First-principles data

crystal, system, method, remark, size of the quadrupole coupling C_Q of ¹¹⁵In (mean over the 7 sites where it's bonded to 5 O) [MHz]
amorphous In-Ga-Zn oxide (In:Ga:Zn = 2:1:1), metal with a share of the trapped electrons at interstitial H (charge -1; with two electrons trapped on metals), HSE06 on r2SCAN geometries, "such values missed their lab check, which had only other elements; a learned potential made the glass; most sites may ionize in a larger cell; some sites aren't minima in HSE06; most sites include a lasting rearrangement of the glass; most sites are probably less stable than at charge +1", 257